{"formula": "Al4 Co4 Nb1 Ta1 Ti2", "sg": "#8", "case": "+3% biaxial strain in the (001) plane", "xc": "mBEEF", "average DOS within approximately ±0.4 eV of the Fermi level [states/eV per atom]": 0.754}
{"formula": "Au3 Bi1 Ga1 Sb1", "sg": "#11", "xc": "DFT-HSE06", "average DOS within approximately ±0.4 eV of the Fermi level [states/eV per atom]": 0.281}
{"formula": "Co1 Mn4 Pd15", "sg": "#123", "xc": "DFT-PBEsol", "average DOS within approximately ±0.4 eV of the Fermi level [states/eV per atom]": 1.044, "spin polarisation of the electronic states near the Fermi level [%]": -6.33, "maximum site-projected spin moment [μ_B]": 3.861}
{"formula": "Cd2 F1 N1", "sg": "#227", "case": "on the lattice of Ca2NF", "xc": "vdW-DF-cx", "average DOS within approximately ±0.4 eV of the Fermi level [states/eV per atom]": 0.278}
{"formula": "Ag3 Au3 In5 Pt1", "sg": "#156", "xc": "AM05", "average DOS within approximately ±0.4 eV of the Fermi level [states/eV per atom]": 0.400}
{"formula": "ordered Mg₀.₅Zn₀.₅Pd", "sg": "#123", "case": "P4/mmm order with 67% unlike pairs", "xc": "DFT (LDA)", "remark": "doubtful: the k-mesh, or the interpolation on it, may be too coarse", "average DOS within approximately ±0.4 eV of the Fermi level [states/eV per atom]": 0.277}
{"formula": "Al4 Fe7 Sn1", "sg": "#164", "xc": "DFT-HSE06", "average DOS within approximately ±0.4 eV of the Fermi level [states/eV per atom]": 0.276, "spin polarisation of the electronic states near the Fermi level [%]": -36.61, "maximum site-projected spin moment [μ_B]": 3.020}
{"formula": "Ag2Sb2MnTe6", "sg": "C2/m", "xc": "DFT (LDA)", "average DOS within approximately ±0.4 eV of the Fermi level [states/eV per atom]": 0.432, "spin polarisation of the electronic states near the Fermi level [%]": 31.49, "maximum site-projected spin moment [μ_B]": 3.577}